{"compound": "RuSbAs", "space_group": "Pmn21", "method": "MS1", "heat of formation [eV/atom]": -0.4}
{"compound": "SiC₃", "space_group": "P31m", "method": "DFT (r2SCAN)", "heat of formation [eV/atom]": 0.3}
{"compound": "Ag₂PbGeS₂Se₂", "space_group": "C2", "method": "hybrid DFT (HSE06)", "heat of formation [eV/atom]": -0.4}
{"compound": "Cs2CaH2F2", "space_group": "I4/mmm", "method": "hybrid DFT (HSE06)", "heat of formation [eV/atom]": -1.9}
{"compound": "silver rhodium sulfide AgRhS₂", "space_group": "P3m1", "method": "SevenNet-l3i5 (machine-learned potential)", "heat of formation [eV/atom]": -0.3}
{"compound": "intermetallic HfRuIrIn", "space_group": "F-43m", "method": "PET-OMAD-S (machine-learned potential)", "heat of formation [eV/atom]": -0.6}
{"compound": "mercury zinc sulfide Hg₃ZnS₄", "space_group": "R3m", "method": "vdW-DF3-opt2", "heat of formation [eV/atom]": -0.3}
{"compound": "TiPdZnIn", "space_group": "F-43m", "method": "DFT (PBEsol)", "heat of formation [eV/atom]": -0.4}
{"compound": "RbIO3", "space_group": "R3m", "method": "SevenNet-0+D3(BJ) (machine-learned potential)", "heat of formation [eV/atom]": -1.2}
{"compound": "cadmium zinc telluride Cd₃ZnTe₄", "space_group": "P-4m2", "method": "MS1", "heat of formation [eV/atom]": -0.4}
{"compound": "diyttrium carbide", "space_group": "P-3m1", "method": "PET-OMAD-S (machine-learned potential)", "heat of formation [eV/atom]": -0.3}
{"compound": "intermetallic Au₂Mg₃", "space_group": "R-3m", "method": "DFT (PBEsol)", "heat of formation [eV/atom]": -0.3}
{"compound": "Ta₂WCO₂", "space_group": "Amm2", "method": "DFT (PBEsol)", "heat of formation [eV/atom]": -1.0}
{"compound": "Ba2SrS3", "space_group": "Immm", "method": "RPA@r2SCAN", "heat of formation [eV/atom]": -2.5}
{"compound": "WNbCSn", "space_group": "P-3m1", "method": "PET-MAD-S 1.6 (machine-learned potential)", "heat of formation [eV/atom]": -0.1}
{"compound": "gallium aluminum phosphide Ga₅Al₃P₈", "space_group": "R3m", "method": "DFT (PBEsol)", "heat of formation [eV/atom]": -0.5}
{"compound": "intermetallic Ca₂LaSc", "space_group": "P4mm", "method": "DFT-LDA", "heat of formation [eV/atom]": 0.1}
{"compound": "Sc₂Ge₂S₇", "space_group": "C2/m", "method": "DFT (r2SCAN)", "heat of formation [eV/atom]": -1.0}
{"compound": "LuTaN2O", "space_group": "Fmm2", "method": "MACE-MPA-0 (machine-learned potential)", "heat of formation [eV/atom]": -1.9}
{"compound": "In3Ga4As7", "space_group": "R3m", "method": "DFT (r2SCAN)", "heat of formation [eV/atom]": -0.4}
{"compound": "SrAgAsO₄", "space_group": "Cmcm", "method": "r2SCAN+D3(BJ)-ATM", "heat of formation [eV/atom]": -1.8}
{"compound": "YHfZn2", "space_group": "P4/mmm", "method": "DFT (PBEsol)", "heat of formation [eV/atom]": -0.3}
{"compound": "calcium magnesium selenide CaMgSe₂", "space_group": "R3m", "method": "RPA@r2SCAN", "heat of formation [eV/atom]": -1.8}
{"compound": "VZr₂Se₃S₃", "space_group": "P1", "method": "rVV10", "heat of formation [eV/atom]": -1.2}
{"compound": "intermetallic Sc₃Au₂Rh", "space_group": "P4/mmm", "method": "DFT-LDA", "remark": "doubtful: it includes the strain energy of another functional's geometry", "heat of formation [eV/atom]": -0.9}
{"compound": "NaLa2RuO6", "space_group": "C2/m", "method": "hybrid DFT (HSE06)", "remark": "not the ground state", "heat of formation [eV/atom]": -2.4}
{"compound": "InBiSe2", "space_group": "R3m", "method": "DFT (r2SCAN)", "heat of formation [eV/atom]": -0.4}
{"compound": "beryllium silver tin oxide BeAg₂SnO₄", "space_group": "I-4", "method": "DFT (PBEsol)", "heat of formation [eV/atom]": -1.2}
{"compound": "CuAl2-type Ta₂Ni", "space_group": "I4/mcm", "method": "optB86b-vdW", "heat of formation [eV/atom]": -0.2}
{"compound": "scandium aluminum carbide Sc₃AlC", "space_group": "P6₃/mmc", "method": "DFT (r2SCAN)", "heat of formation [eV/atom]": -0.6}
{"compound": "barium metaniobate", "space_group": "P4/mmm", "method": "DFT (PBEsol)", "heat of formation [eV/atom]": -2.9}
{"compound": "strontium gold nitride Sr₂AuN", "space_group": "R-3m", "method": "DFT (r2SCAN)", "heat of formation [eV/atom]": -0.7}